{"formula": "aqueous [Zn(C6H6O7)(H2O)3] complex", "case": "octahedral, singlet, ligand bound by 1 alcohol OH and 2 carboxyl O, protonated at carboxyl O and coordinated alcohol O; ligand, in any protonation state: citrate", "xc": "ωB97M-V/SMD//B3LYP-D4 with no outer waters", "WBI_min(Zn–O_carboxyl)": 0.12, "largest Wiberg bond index between Zn and a carboxyl O of the ligand": 0.13, "Wiberg bond order from Zn to the ligand's alcohol OH": 0.09, "lowest Zn–O(H2O) WBI": 0.10, "max. WBI(Zn–OH2)": 0.11}